Simulation summary

| compound | space group | system | theory | remark | isotropic component of the ¹⁷⁷Hf hyperfine tensor [MHz] | ¹⁷⁷Hf dipolar HFC A_dip (A∥ = A_iso + 2A_dip) [MHz] |
|---|---|---|---|---|---|---|
| HfO2 | Pca21 | Zr on Hf's site next to Zr on Hf's site, charge -1, spin 1/2, about C1 symmetry, nucleus: Hf with 7 O at 2.06 to 2.23 Å, 3.51 Å from the atom with the most spin | HSE06 | hardly checked against measurements for such a metal; the electron may be partly the host's own; the isotropic part lacks core polarization | 27.2 | -0.71 |
| HfZrO4 | Pc | N on O's site next to Sr on Hf's site, polar orthorhombic phase, Hf and Zr in alternate (001) planes, charge +2, spin 1/2, on the O site with 2 Hf and 1 Zr at a mean 2.11 Å, about C1 symmetry, nucleus: Hf with 7 O at 2.01 to 2.35 Å and 1 N at 2.65 Å, 2.65 Å from the atom with the most spin | PBEsol on HSE06 geometries | the isotropic part lacks core polarization | 3.08 | 0.75 |
| wurtzite aluminum nitride | - | Hf-C pair (HfAl–CN), charge -1, spin 1/2, about Cs symmetry, nucleus: Hf with 1 C at 2.05 Å and 3 N at 2.06 to 2.14 Å, part of the defect and with the most spin | PBEsol on HSE06 geometries | hardly checked against measurements for such a metal; the orbital term is left out, and may be large; the isotropic part lacks core polarization | 82.7 | 19.0 |
| hexagonal lanthanum oxide | #164 | H-Hf pair (Hᵢ–Hf_La), charge -1, spin 1/2, about Cs symmetry, nucleus: Hf with 5 O at 2.05 to 2.12 Å and 1 H at 2.10 Å, part of the defect, 4.13 Å from the atom with the most spin | DD-PBE0 on HSE06 geometries | hardly checked against measurements for such a metal; a lower, rearranged state exists; the cell is far too small for this state; the isotropic part lacks core polarization | 11.8 | 0.34 |